Calculations on WMoGe2Si2 (space group #65) (1 + 1 superlattice) with PET-OMat-S (machine-learned potential) yield a shear modulus (Hill average) of 138.6 GPa, a Young's modulus (Hill average) of 331.8 GPa, a highest zone-centre vibration of the computed cell of 373.9 cm⁻¹, a Poisson's ratio (Hill average) of 0.197, a longitudinal speed of sound in a polycrystal of 6.319 km/s and a transverse speed of sound in a polycrystal of 3.881 km/s.